First-principles data

Q: What does rev-vdW-DF2 give for a neutral Ge-site vacancy (V_Ge) (site 2 of 3) in monoclinic IrGe2 (C2/m) (simulation box of 36 atoms) (remark: doubtful)?
A: The mean density of states in a window of roughly ±0.4 eV centred on EF is 0.395 states/eV per atom.

Task: estimate the N12 result for a neutral Mg-site vacancy (V_Mg) in tetragonal MgPt5Ga (P4/mmm) (simulation box of 28 atoms).
Answer: mean density of states in a window of roughly ±0.4 eV centred on EF 0.803 states/eV per atom

Task: estimate the HSE06 result for a Pd-for-Pt substitution (Pd_Pt) (site 3 of 4) in tetragonal WPt9In2 (P4/mmm) (1 of 18 replaced).
Answer: mean density of states in a window of roughly ±0.4 eV centred on EF 0.331 states/eV per atom

Q: What does PBEsol give for Mo substituting for Ni in Ni3In (P63/mmc) (1 in 18)?
A: The mean density of states in a window of roughly ±0.4 eV centred on EF is 1.035 states/eV per atom, the cell spin magnetic moment is 0.000 Bohr magnetons and the maximum local spin moment is 0.000 Bohr magnetons.

Task: estimate the LDA result for a Cd-for-Au substitution (Cd_Au) in tetragonal Y3Ru2Au (P4/mmm) (1 of 4 replaced).
Answer: mean density of states in a window of roughly ±0.4 eV centred on EF 0.545 states/eV per atom

Q: What does MN15-L give for Ti2AlC MAX phase (P63/mmc)?
A: The mean density of states in a window of roughly ±0.4 eV centred on EF is 0.350 states/eV per atom.

Task: estimate the PBEsol result for a Ru-for-Si substitution (Ru_Si) in tetragonal dizirconium silicide (Zr2Si) (I4/mcm) (1 of 8 replaced).
Answer: mean density of states in a window of roughly ±0.4 eV centred on EF 0.765 states/eV per atom

Task: estimate the PBEsol result for a B-for-P substitution (B_P) in tetragonal Nb4CoP (P4/mcc) (1 of 4 replaced).
Answer: mean density of states in a window of roughly ±0.4 eV centred on EF 0.889 states/eV per atom

Q: What does PBEsol give for a Ti-for-Hf substitution (Ti_Hf) in orthorhombic HfNb2P (Cmcm) (1 of 6 replaced)?
A: The mean density of states in a window of roughly ±0.4 eV centred on EF is 0.542 states/eV per atom.

Q: What does HSE06 give for orthorhombic ScNi3B2 (Imma)?
A: The mean density of states in a window of roughly ±0.4 eV centred on EF is 0.349 states/eV per atom.

Q: What does HSE06 give for neutral La on the Pt site (La_Pt) (next to 2 Zn) in monoclinic La3Pt4Zn4 (C2/m) (simulation box of 33 atoms)?
A: The mean density of states in a window of roughly ±0.4 eV centred on EF is 0.470 states/eV per atom.

Q: What does HSE12s give for an As-for-P substitution (As_P) (site 1 of 3) in orthorhombic Ca2Ir3RhP4 (C222) (1 of 12 replaced)?
A: The mean density of states in a window of roughly ±0.4 eV centred on EF is 0.294 states/eV per atom.

Task: estimate the r2SCAN result for orthorhombic indium(III) antimonide (InSb) (Cmcm).
Answer: mean density of states in a window of roughly ±0.4 eV centred on EF 0.376 states/eV per atom

Task: estimate the HSE06 result for a La-for-Y substitution (La_Y) in hexagonal Y2CuGeBi (P63/mmc) (1 of 12 replaced).
Answer: mean density of states in a window of roughly ±0.4 eV centred on EF 0.180 states/eV per atom

Q: What does PBEsol give for a neutral B-site vacancy (V_B) in tetragonal MgRh2PtB (P4/mmm) (simulation box of 30 atoms)?
A: The mean density of states in a window of roughly ±0.4 eV centred on EF is 0.796 states/eV per atom.

Q: What does PBEsol give for neutral vanadium on the Ta site (14-fold site) in hexagonal Ta4V3 (P6/mmm) (simulation box of 28 atoms)?
A: The mean density of states in a window of roughly ±0.4 eV centred on EF is 1.064 states/eV per atom.

Q: What does r²SCAN+rVV10 give for neutral Ni on the Co site (Ni_Co) (next to 4 Ni and 8 Pt) in tetragonal Co3Pt4Ni (I4/mmm) (simulation box of 32 atoms)?
A: The mean density of states in a window of roughly ±0.4 eV centred on EF is 0.841 states/eV per atom, the electron spin polarization in an energy window around EF is -61.41 %, the cell spin magnetic moment is 33.33 Bohr magnetons and the maximum local spin moment is 2.199 Bohr magnetons.

Q: What does PBEsol give for neutral Cu on the Y site (Cu_Y) (18-fold site) in orthorhombic Y2Pt5Cu5 (Pmmm) (simulation box of 24 atoms)?
A: The mean density of states in a window of roughly ±0.4 eV centred on EF is 0.467 states/eV per atom.

Task: estimate the SCAN+rVV10 result for a Be-for-Sn substitution (Be_Sn) in cubic Ta3Sn (Pm-3n) (1 of 8 replaced).
Answer: mean density of states in a window of roughly ±0.4 eV centred on EF 0.966 states/eV per atom

Task: estimate the HSE06 result for RbPdCuF5 (Imma).
Answer: mean density of states in a window of roughly ±0.4 eV centred on EF 0.000 states/eV per atom and maximum local spin moment 0.862 Bohr magnetons

Task: estimate the GFN1-xTB (tight binding) result for a Se-for-S substitution (Se_S) (site 1 of 4) in hexagonal TiMo2TaS8 (P-6m2) (dopant: Se, 4.17%) (remark: doubtful: it relaxed to a cell whose proportions differ from the given one's by over 8%).
Answer: mean density of states in a window of roughly ±0.4 eV centred on EF 0.475 states/eV per atom

Q: What does SCAN+rVV10 give for a neutral Cu vacancy in Pt4PdCu4 (I4/mmm) (27-atom cell)?
A: The mean density of states in a window of roughly ±0.4 eV centred on EF is 0.810 states/eV per atom.

Task: estimate the LDA result for a Mn-for-Mo substitution (Mn_Mo) in beta-Mn-type Mo3Al2C (1 of 12 replaced).
Answer: mean density of states in a window of roughly ±0.4 eV centred on EF 0.644 states/eV per atom, electron spin polarization in an energy window around EF 1.05 %, cell spin magnetic moment 2.379 Bohr magnetons and maximum local spin moment 2.008 Bohr magnetons

Q: What does r2SCAN give for neutral interstitial O (O_i) in cubic MnCu3Te4 (P-43m) (simulation box of 32 atoms)?
A: The mean density of states in a window of roughly ±0.4 eV centred on EF is 0.528 states/eV per atom, the electron spin polarization in an energy window around EF is 20.34 %, the cell spin magnetic moment is 11.84 Bohr magnetons and the maximum local spin moment is 3.912 Bohr magnetons.

Q: What does PBEsol give for a neutral Sc vacancy (14-fold site) in Sc4Rh2PtGa (R-3m) (32-atom cell)?
A: The mean density of states in a window of roughly ±0.4 eV centred on EF is 0.536 states/eV per atom.

Q: What does r2SCAN give for a neutral Al-site vacancy (V_Al) (next to 11 Al and 1 Ge) in tetragonal Al8Ge (I4/mmm) (simulation box of 27 atoms) (remark: doubtful)?
A: The mean density of states in a window of roughly ±0.4 eV centred on EF is 0.391 states/eV per atom.

Q: What does vdW-DF3-opt2 give for Cu substituting for Au (next to 4 Ag and 8 Au) in Au5Ag4 (I4/mmm) (1 in 15)?
A: The mean density of states in a window of roughly ±0.4 eV centred on EF is 0.282 states/eV per atom.

Q: What does LDA give for rhombohedral Zr2VAl3 (R-3m)?
A: The mean density of states in a window of roughly ±0.4 eV centred on EF is 0.923 states/eV per atom.

Q: What does LDA give for neutral Ti on the Zn site (Ti_Zn) in tetragonal Ti2ZnAl (P4/mmm) (simulation box of 32 atoms)?
A: The mean density of states in a window of roughly ±0.4 eV centred on EF is 1.004 states/eV per atom.

Task: estimate the r²SCAN+SOC result for tetragonal W5Mo (P4/mmm).
Answer: mean density of states in a window of roughly ±0.4 eV centred on EF 0.428 states/eV per atom

Q: What does SG4 give for a neutral Sn-site vacancy (V_Sn) (site 2 of 2) in monoclinic PdAgCu4Sn2 (Pm) (simulation box of 32 atoms)?
A: The mean density of states in a window of roughly ±0.4 eV centred on EF is 0.332 states/eV per atom.

Q: What does HSE06 give for a Ti-for-Nb substitution (Ti_Nb) (next to 2 Au and 12 Nb) in tetragonal Nb3Au2 (I4/mmm) (1 of 15 replaced)?
A: The mean density of states in a window of roughly ±0.4 eV centred on EF is 0.520 states/eV per atom.